Calculated properties

Compound	Space group	Method	Remark	Maximum zone-center phonon frequency (no LO-TO splitting) [cm⁻¹]
tetragonal Sc3Ag2	I4/mmm, No. 139	PET-OMat-S (machine-learned potential)	without LO-TO splitting	213